Simulation summary

At the GGA-PBEsol level, Al3GaP2As2 [Amm2] (+1.6% uniaxial strain along [100]) shows a calculated lowest direct bandgap of 1.211 eV. According to MACE-MPA-0 (machine-learned potential), BaCa8As6 [R-3] has an enthalpy of formation of -1.16 eV atom⁻¹. According to r²SCAN, Ni5PtCo2 [I4/mmm] has a D_calc of 11.06 g/cm^3, a mean nearest-neighbor separation of 2.519 Å, an a-axis lattice constant of 5.038 Å, a cell length c of 7.174 Å, an average bond length from Ni to its 12 closest atoms of 2.525 Å and an average bond length from Pt to its 12 closest atoms of 2.525 Å. According to GGA-PBEsol, Cs2Rb3AgO2Te [Pmm2] has a transverse wave speed cT in a polycrystalline solid of 1.443 km s⁻¹ and a Debye temperature derived from elastic moduli of 146.9 K. At the r²SCAN+D3(BJ) level, Au2S2IBr [P1] shows a volume of 26.6 Å^3/atom. According to SevenNet-0 (machine-learned potential), BaAu2Ga2 [I4/mmm] has a lowest zone-center optical phonon frequency (negative if imaginary) of 45.18 1/cm. According to SevenNet-0 (machine-learned potential), AgInGa4Te2S2Se4 [P2] has a volume of 27.1 Å^3/atom. At the BEEF-vdW level, YPt2Ag [I4/mmm] shows a volume of 18.9 Å^3/atom. At the LDA+SOC level, SnGe5Se5Te [P3m1] shows a volume of 22.9 Å^3/atom. At the BEEF-vdW level, Ca2PtAu [Amm2] shows an enthalpy of formation of -0.88 eV atom⁻¹. According to BEEF-vdW, NbRh2Hg [I4/mmm] ((001) biaxial strain, ε = -2%) has a volume of 16.3 Å^3/atom. According to PET-OMAD-S (machine-learned potential), magnesium germanium nitride [I-42d] has an arithmetic mean of the Voigt and Reuss shear moduli of 76.63 GPa, an aggregate Young's modulus Y (VRH) of 196.6 GPa, a C11 of 238.2 GPa, a C12 of 94.95 GPa, a C13 of 131.6 GPa and a C33 of 172.4 GPa.